Calculated properties

| Compound | Space group | Method | Remark | Result |
|---|---|---|---|---|
| rubidium sodium plutonium fluoride RbNa$_{2}$PuF$_{6}$ | No. 146 | r2SCAN+U | - | average atomic basin volume of rubidium from Bader analysis 25.5 Å^3; average atomic basin volume of sodium from Bader analysis 8.1 Å^3; average atomic basin volume of plutonium from Bader analysis 20.7 Å^3; average atomic basin volume of fluorine from Bader analysis 17.3 Å^3 |
| sodium vanadium nitride Na$_{5}$V$_{2}$N$_{5}$ | No. 12 | DFT-r2SCAN | - | effective hole mass parallel to b 0.60 m0; hole effective mass at 5° from the a* axis 22 m0 |
| intermetallic W$_{2}$Ga$_{2}$Al$_{7}$ | No. 12 | DFT-r2SCAN | - | Im ε$_{inter}$ at ħω = 3 eV 21; Im ε$_{inter}$ at ħω = 5 eV 18 |
| La4ScGa5 | P4/mmm | DFT-r2SCAN | - | occupation n_4s per Ga atom 1.2; occupied Ga 4s band center relative to the Fermi level -5.95 eV; occupation n_4p per Ga atom 2.0; occupied Ga 4p band center relative to the Fermi level -1.62 eV |
| sodium lithium indium telluride NaLiIn$_{2}$Te$_{4}$ | No. 82 | r2SCAN+rVV10 | - | volume 35.3 Å³/atom |
| GeMn$_{6}$Si | No. 123 | DFT-r2SCAN | - | nearest-neighbour Mn–Mn distance 2.55 angstrom; minimum Mn–Si interatomic distance 2.55 angstrom; minimum Mn–Ge interatomic distance 2.62 angstrom |
| ZrO$_{2}$ (zirconium dioxide) | No. 61 | r2SCAN with spin–orbit coupling | - | spin-orbit-induced spin splitting in the valence band 0.00 meV; linear-in-k valence-band spin-splitting parameter 0.00 eV Å; CB spin splitting 0.00 meV; spin-splitting strength α in the conduction band 0.00 eV Å |
| Co2AuTe4 | Fd-3m | DFT-r2SCAN | - | wavelength of the dip in reflectivity 560 nm; reflectance at the local minimum of the reflection spectrum 43 % |
| GdTaC2 | R-3m | DFT-HSE06 | - | calculated bandgap energy 0.00 eV |
| SrPdBi | Pnma | r2SCAN+rVV10 | - | unscreened intraband plasma energy 3.22 eV; lowest of the three principal unscreened plasma energies 2.56 eV; lowest plasmon energy 11.96 eV; solar-weighted absorptance of an optically thick sample 56 %; T$_{lum}$ (film thickness 10 nm) 40 %; energy width ΔE of the hyperbolic window 0.00 eV |
| intermetallic ScMgFe$_{4}$ | No. 216 | DFT-r2SCAN | - | color coordinate L* 77; CIE 1976 a* coordinate 2; CIELAB b* 2; chroma C* 3 |
| potassium plutonium niobium oxide K₂PuNb₃O₁₂ | R-3m | r2SCAN+U | - | ΔE$_{f}$ -2.67 eV/atom |
| TlAgTcCl6 | P-31c | r2SCAN+rVV10 | - | E above hull 65 meV atom⁻¹; cohesive energy 3.23 eV/atom; ρ$_{calc}$ 4.12 g/cm3; ΔH$_{f}$ (incl. SOC) -0.984 eV/atom |
| intermetallic CaRhPdIn | No. 216 | DFT-r2SCAN | - | absorption cross section per unit volume of a small sphere in water from 400 to 700 nm 23 μm²/μm³; absorption cross section per unit volume of a small sphere in water from 700 to 1350 nm 6.9 μm²/μm³ |
| YPd4Ga2Al | R-3m | DFT-r2SCAN | - | G 45.5 GPa; Young modulus 121 GPa; Poisson's ratio 0.33; ρ$_{calc}$ 8.48 g/cm3; bulk modulus (K) 115 GPa; universal elastic anisotropy (A$_{U}$) 0.47 |
| PtRb$_{2}$SeTe | No. 44 | r2SCAN+rVV10 | - | effective mass of holes in the a direction 0.57 m0; hole effective mass along the c axis 1.7 m0; effective hole mass parallel to b 18 m0 |
| potassium nickel vanadium sulfide K$_{2}$NiVS$_{4}$ | No. 70 | r2SCAN+rVV10 | - | occupation n_3p per S atom 4.8; mean energy of the filled sulfur 3p states measured from the valence band edge -3.23 eV |
| intermetallic Pr$_{3}$Co$_{3}$Ga | No. 63 | DFT-r2SCAN | 4f moments left out | relative change in magnetic moment per unit volumetric strain, (dM/M)/(dV/V) 1.42; bulk modulus (K) 65.9 GPa |
| potassium cadmium oxide K$_{2}$Cd$_{2}$O$_{3}$ | No. 14 | r2SCAN with spin–orbit coupling | - | electronic band gap at the r2SCAN+SOC level 1.07 eV |
| LaNiAsN | P4/nmm | DFT-r2SCAN | - | reflectivity for light of wavelength 450 nm 36 %; reflectivity for light of wavelength 550 nm 31 %; reflectivity for light of wavelength 633 nm 29 %; reflectivity for light of wavelength 650 nm 28 % |
| In$_{2}$Se$_{2}$Te | No. 12 | r2SCAN+rVV10 | - | average atomic basin volume of indium from Bader analysis 19.8 Å^3; average atomic basin volume of tellurium from Bader analysis 38.3 Å^3; average atomic basin volume of selenium from Bader analysis 34.0 Å^3 |
| FInO$_{4}$Se | No. 12 | r2SCAN shifted to the HSE06 gap | - | refractive index n (λ → ∞) 1.67; high-frequency dielectric constant ε$_{∞}$ 2.79; refractive index at 589 nm 1.69; long-wavelength birefringence 0.035; birefringence Δn at 589 nm 0.037; Abbe's number 45 |
| YMgPt6 | P4/mmm | DFT-r2SCAN | - | PDOS(E$_{F}$) of yttrium 4d orbitals per eV per atom of Y 0.34; PDOS(E$_{F}$) of platinum 5d orbitals per eV per atom of Pt 0.91 |
| C$_{22}$H$_{22}$Cl$_{2}$S$_{2}$ | No. 2 | r2SCAN+rVV10 shifted to the HSE06 gap | - | refractive index n (λ → ∞) 1.91; high-frequency dielectric constant ε$_{∞}$ 3.67; refractive index at 589 nm 2.01; long-wavelength birefringence 0.538; birefringence Δn at 589 nm 0.695; Abbe's number 10 |